Calculated properties

barium nickel germanide (BaNi3Ge2) (No. 194), neutral point defect Vac_Ni (12-fold site), 36-atom cell
functional: DFT (PBEsol)
average DOS within approximately ±0.4 eV of the Fermi level: 0.622 states/eV per atom